{"compound": "trigonal Ti2AgAl3", "space_group": "P3m1", "system": "Mn incorporated on the Ti sublattice (Mn_Ti) (site 2 of 2), 1 in 8", "method": "r²SCAN", "cell parameter a [Å]": 2.911, "cell parameter along the c axis [Å]": 13.51, "mean dopant–neighbour distance over the 12 closest atoms [Å]": 2.849, "volume change per atom [%]": -0.940}
{"compound": "orthorhombic trilithium niobate", "space_group": "Pmn2_1", "method": "PBEsol", "ΔHf [eV per atom]": -2.45}